DFT results

Crystal & Case & Functional & Remark & Electron affinity [eV] \\
\hline
Pb$_{3}$GeSe$_{4}$ & freestanding sheet & PBEsol & doubtful & 2.96 \\
GeSe & freestanding sheet, uniaxially strained by +3% along a shortest lattice vector & LDA & doubtful: the k-points may have missed a band edge, or a crossing of bands & 3.78 \\
MoW$_{3}$Se$_{6}$Te$_{2}$ & freestanding sheet, +2% in-plane uniaxial strain perpendicular to the shortest lattice vector, other dimensions fixed & PBEsol & doubtful & 3.53 \\
Al2SeS & sheet, on the lattice of Ga2SeS & r²SCAN & - & 3.84 \\
TiMo$_{3}$S$_{6}$Se$_{2}$ & freestanding sheet, under an in-plane biaxial strain of +2% & PBEsol & doubtful & 5.86 \\
SnBiSbSe$_{4}$ & freestanding sheet & PBE & doubtful & 4.98 \\
Sn3S4Se2 & sheet, +1.5% uniaxial strain in its plane, at right angles to a shortest lattice vector & PBE+D3 & - & 5.22 \\
MoSe$_{2}$ & freestanding sheet & rSCAN & - & 4.11 \\